First-principles data

1. AlI adsorbed on Al/Ni-terminated NiAl(110) precovered with 7.5 Cl per nm², 0.94 nm² cell: rev-vdW-DF2 (remark: this method missed its lab check on clean surfaces) adsorption energy (negative if bound) -3.00 eV, change in adsorption energy from the clean surface (positive if weaker) -0.58 eV
2. adsorbed BH$_3$ on W(110): optB88-vdW//rev-vdW-DF2 (remark: the same calculation in rev-vdW-DF2 missed its lab check) adsorption energy (negative if bound) -2.96 eV
3. Ta(NtBu)(NEt2)3 adsorbed on bare Ir(111), molecular adsorption, coverage 0.63 nm⁻²: rev-vdW-DF2 (remark: the same calculation in r2SCAN+rVV10 missed its lab check) adsorption energy (negative if bound) -2.43 eV
4. RuCp2 adsorbed on bare α-quartz SiO2(0001), closed by siloxane bridges, molecular adsorption, coverage 0.70 nm⁻²: r2SCAN+rVV10 (remark: not checked against measurements) adsorption energy (negative if bound) -0.45 eV